First-principles data

Compound & Case & Method & Remark & Result \\
\hline
SiO2(101) surface (α-cristobalite) bearing 4.9 OH/nm² as single silanols & reaction O-Mg(C5H5)* + H2O + H2O → O-Mg(OH)* + CpH + H2O (co-reactant's ligand exchange; following O-H* + MgCp2 → O-Mg(C5H5)* + CpH; the grafted Mg is bonded to one O and one OH of the surface), slab model with a 1.63 nm² lateral cell & transition-state theory on rev-vdW-DF2//r2SCAN+rVV10 & r2SCAN+rVV10 missed its lab check on barriers; the products lie above the transition state & log10 of the rate constant of crossing the barrier in s⁻¹ (from the adsorbed state, 100 °C) 0.2; log10 of the rate constant of crossing the barrier in s⁻¹ (from the adsorbed state, 200 °C) 2.7; log10 of the rate constant of crossing the barrier in s⁻¹ (from the adsorbed state, 300 °C) 4.4; log10 of the rate constant of crossing the barrier in s⁻¹ (from the adsorbed state, 400 °C) 5.5 \\
Si(001)-(2×1) with SB steps having rebonded edges and H passivation away from the reaction site & reaction Ge2H6(g) → GeH3* + GeH3* (dissociative adsorption) at two neighbouring rebonded atoms at a step's foot (bare Si and bare Si), slab model with a 4.73 nm² lateral cell & transition-state theory on HSE06-D3(BJ)//r2SCAN+rVV10 & r2SCAN+rVV10 missed its lab check on barriers & log10 of the rate constant of crossing the barrier in s⁻¹ (from the adsorbed state, 800 °C) 10.6; log10 of the rate constant of crossing the barrier in s⁻¹ (from the adsorbed state, 1000 °C) 10.9 \\
clean Si(001)-(2×1) surface & reaction Si2H6(g) → Si2H5* + H* (dissociative adsorption; Si2H5 goes to the Ge atom and H to the Si atom) at neighbouring atoms of two dimers in one row (bare Si and bare Ge), slab model with a 2.36 nm² lateral cell & transition-state theory on r2SCAN+rVV10 & this method missed its lab check on barriers; a state with two lone dangling bonds may have a lower, spin-polarized form & log10 of the rate constant of crossing the barrier in s⁻¹ (from the adsorbed state, 800 °C) 10.5; log10 of the rate constant of crossing the barrier in s⁻¹ (from the adsorbed state, 1000 °C) 10.8 \\
β-Si3N4(0001) with 6.0 NH2 and 6.0 NH per nm² & reaction N-TaCl4* + NH3 → N-TaCl3(NH2)* + HCl (co-reactant's ligand exchange; following N-H* + TaCl5 → N-TaCl4* + HCl; the grafted Ta is bonded to one N of the surface; one surface proton has also moved), 1.50 nm² cell & transition-state theory on HSE06-D3(BJ)//r2SCAN+rVV10 & r2SCAN+rVV10 missed its lab check on barriers; the products lie above the transition state; the saddle may be that of another motion & log10 of the rate constant of crossing the barrier in s⁻¹ (from the adsorbed state, 400 °C) 3.4 \\